Computed values

1. SiH3 adsorbed on the Pt(111) surface: rev-vdW-DF2 (remark: this method missed its lab check) formation energy referenced to gas-phase SiH4 and H2 -1.25 eV
2. SiCl2F on the Si/Ti-terminated (0001) surface of Ti5Si3: r²SCAN+rVV10//rev-vdW-DF2 (remark: the same calculation in rev-vdW-DF2 missed its lab check; run without spin, with rev-vdW-DF2's change with spin added; the program warned about an electronic state) formation energy with HF(g), SiH4(g), HCl(g) and H2(g) as reference species -5.43 eV
3. Al atom adsorbed on the Rh(100) surface: optB88-vdW//rev-vdW-DF2 (remark: the same calculation in rev-vdW-DF2 missed its lab check) ΔE_form vs. Al(s) -1.82 eV
4. CHOH adsorbed on the Ru(0001) surface precovered with 2.0 × 10^14 CH2CHCHCH2/cm², 1.02 nm² cell: RPBE//rev-vdW-DF2 (remark: the same calculation in rev-vdW-DF2 missed its lab check on clean surfaces; an adsorbed state may be short-lived) formation energy taking CH4(g), H2O(g) and H2(g) as reference states 2.24 eV, adsorption energy penalty vs. the clean surface (positive = weaker binding) 0.27 eV
5. WF on Si-terminated tetragonal WSi2(112) with 9.6 preadsorbed O atoms per nm², 1.24 nm² cell: optB88-vdW//rev-vdW-DF2 (remark: the same calculation in rev-vdW-DF2 missed its lab check on clean surfaces; the surface itself rearranges; the layer rearranges into a lower form than its reference; an adsorbed state may be short-lived; the search may have missed a lower arrangement of the layer; may include a further rebuilding of the surface) ΔEf (vs. W(s), HF(g), H2(g)) -0.29 eV, adsorption energy penalty vs. the clean surface (positive = weaker binding) 0.59 eV
6. N on O's site in amorphous In-Ga-Zn oxide (In:Ga:Zn = 3:1:1), at an O site originally bonded to Zn at 1.92 Å, In at 2.06 Å, In at 2.08 Å, Fermi level at the conduction band minimum, against ½N2 and ½O2: r²SCAN (remark: a learned potential made the glass; not checked against measurements, and a related check on crystals missed; one site in one model; includes a lasting rearrangement of the glass) defect formation energy, q = +1 4.73 eV
7. silicon vacancy (V_Si) in the vicinity of the Si(111)-SiO2 interface, 4.7 Å into the Si from interface 2, at a site bonded to 4 Si, Fermi level at the VBM of Si, against Si: HSE06 (remark: one site in one model; a nearby site is lower; a lower state of another sort isn't counted; includes a wider rearrangement of the stack; its rebonding leaves an atom further out short of a bond; not converged with the cell's size; not checked against measurements) formation energy (q = +2) 3.91 eV
8. oxygen vacancy in amorphous In–Hf–Zn–O (In:Hf:Zn = 3:1:2), mean over sites, Fermi level at the conduction band minimum, against ½O2: HISS (remark: a learned potential made the glass; not checked against measurements; some of its traps are shallow in r2SCAN, and may ionise in a larger cell; at some sites another trap is over 1 eV lower) defect formation energy, q = 0 4.18 eV